ordered In0.125Ga0.875Se (space group No. 111); PET-OMat-S (machine-learned potential); formation energy: -0.4 eV/atom
Al2TaVO8 (space group No. 82); DFT (PBEsol); formation energy: -2.7 eV/atom
Ti2Ni2GeSi (space group No. 31); DFT (PBEsol); formation energy: -0.8 eV/atom
MgZn2O3 (space group No. 71); optB88-vdW (remark: doubtful: it includes the strain energy of another functional's geometry); formation energy: -2.1 eV/atom